Simulation summary

Calculations on Zn/Ta co-substituted wurtzite GaN with cation-site fractions of 8.33% Zn and 4.17% Ta (unstressed, disorder represented by a single Ga42Zn4Ta2N48 quasirandom cell) with r²SCAN+rVV10 (remark: not checked against measurements) yield a longitudinal wave velocity along the c axis at constant electric displacement of 7.70 km/s. With HSE06 hybrid DFT, we obtain for wurtzite AlN with Be on 16.7% of the cation sites and Ge on 16.7% of the cation sites (stress-free, one quasi-random Al32Be8Ge8N48 cell) a longitudinal wave velocity along the c axis at constant electric displacement of 10.31 km/s. With DFT-LDA, we obtain for wurtzite GaN with Zn on 4.17% of the cation sites and Ti on 4.17% of the cation sites (stress-free, one quasi-random Ga44Zn2Ti2N48 cell) (remark: not checked against measurements) a longitudinal wave velocity along the c axis at constant electric displacement of 8.00 km/s. Calculations on wurtzite GaN containing 50 at.% scandium relative to total cations ((0001)-oriented film at -2% biaxial strain, single Ga24Sc24N48 special quasirandom structure) with DFT-LDA (remark: not checked against measurements) yield a longitudinal wave velocity along the c axis at constant electric displacement of 6.78 km/s.